Calculated properties

* Ag$_{2}$NiMnO$_{4}$ (silver nickel manganese oxide) [No. 10], start: HSE06: spin-polarised G₀W₀@HSE06 onset of empty d states above E$_{C}$ in HSE06-based G0W0 0.00 eV